At the HSE06 level, AgV$_2$O$_6$ (silver vanadium oxide) (P-1) shows an atomic volume of 14 Å³/atom.
At the an optimally tuned hybrid with spin-orbit coupling level, aragonite-type lanthanum orthoborate shows a calculated E$_g$ of 7.9 eV.
According to HSE06, Na2SiO3 (Cmc21) has a calculated E$_g$ of 5.8 eV.
According to r2SCAN, the (112) surface plane of TaCo$_2$B$_4$ (tantalum cobalt boride) (Immm) (without spin polarization) has an E$_{surf}$ of 2.5 J/m².
At the r2SCAN+rVV10 level, LaCu$_2$Ga$_2$ intermetallic (I4/mmm) shows a magnetic moment per atom of 0.0 μB per atom.
At the r2SCAN level, Be$_{15}$CoO$_{16}$ (beryllium cobalt oxide) (Cm) shows a G-modulus of 146 GPa and a Young's modulus (Y) of 359 GPa.
At the an optimally tuned hybrid (PBE-based) level, Rb$_3$AuSn$_4$ intermetallic (Pmmn) shows a tuned short-range exact-exchange mixing parameter of 27.1 % and a position variance ⟨r²⟩ − ⟨r⟩² of the tuning Wannier function of 6.93 Å².
According to r2SCAN, CoNbO$_4$ (cobalt niobium oxide) (I4$_1$md) has a calculated density of 5.85 g/cm^3, an energy relative to competing phases of 68 meV atom⁻¹ and an E$_{coh}$ per atom of 5.92 eV atom⁻¹.
At the r2SCAN level, CuAlGeSe4 (I-4) shows a calculated E$_g$ of 1.3 eV. Experiment gives CuAlGeSe4 (tetragonal) a band gap of 2.34 eV.
At the r2SCAN level, NaSr$_4$B$_3$N$_6$ (Im-3m) shows a G-modulus of 44 GPa and a Young's modulus (Y) of 111 GPa.
At the r2SCAN level, Cr$_7$RhN$_{16}$ (chromium rhodium nitride) (P-6m2) shows a magnetic moment per atom of 0.1 μB per atom.
At the r2SCAN+rVV10 level, KBiMgCl$_6$ (potassium bismuth magnesium chloride) (P-31c) shows an atomic volume of 29 Å³/atom.
According to PBEsol, the (105) surface plane of La$_4$GeSe$_3$ (I4/mmm) has an E$_{surf}$ of 0.9 J/m².
According to r2SCAN+rVV10, UCCl (C2/m) has a maximum magnetic moment on an individual atom of 1.78 μB, a μ_0M_s of 0.00 T, an unsigned degree of spin polarisation at E$_F$ of 0.00 % and an energy by which FM order is favored over the best competing order of -79 meV per magnetic atom.
According to r2SCAN+rVV10, Y$_2$AlTe (yttrium aluminum telluride) (Cmcm) has a magnetic moment per atom of 0.0 μB per atom.
According to r2SCAN, IrGa3 (P42/mnm) has an atomic volume of 18 Å³/atom.
According to r2SCAN, the (120) surface plane of ordered Hg$_{0.8}$Cd$_{0.2}$Se (I-4) has an E$_{surf}$ of 0.2 J/m².
At the derived from the study of a defect (r2SCAN, against HSE06's band edges), and from the study of self-trapping (r2SCAN, with the carrier's self-interaction removed) level, an interstitial H atom ($\mathrm{H_{i}}$) in polar orthorhombic zirconium oxide shows an energy cost of replacing a hole with a proton of -1.36 eV.
At the r2SCAN level, the (001) surface plane of Ti$_3$RuO$_8$ (titanium ruthenium oxide) (Immm) shows an E$_{surf}$ of 0.7 J/m².
At the HSE06 level, SnSiO$_3$ (P2/c) shows a formation energy per atom of -2.2 eV atom⁻¹.
According to r2SCAN, Zr$_5$Si$_4$ (zirconium silicide) (P4$_1$2$_1$2) has an elongation of the equilibrium morphology of 1.03, a particle flatness (Wulff model) of 1, a largest {hkl} Wulff area fraction of 30 %, a mean surface energy of the equilibrium morphology of 1.953 J/m², a formation energy at a particle size of 5 nm of -0.673 eV atom⁻¹ and a sphericity Ψ of the equilibrium particle shape of 0.97.
According to r2SCAN, Hf$_3$NbO (hafnium niobium oxide) (Pm-3m) has a bulk modulus B of 162 GPa.
At the r2SCAN+rVV10, against HSE06's band edges level, an interstitial Br atom ($\mathrm{Br_{i}}$) in Mg$_2$CdSeS$_2$ (Cmc2$_1$) shows a donor level below the CBM of 1.29 eV, an acceptor level position above E$_v$ of 2.15 eV and a deepest defect level measured from the nearest band edge of 1.29 eV.
At the HSE06 level, hematite (iron sesquioxide) shows a formation energy per atom of -1.8 eV atom⁻¹. In experiments on it, the formation enthalpy is -1.71 eV/atom (trigonal).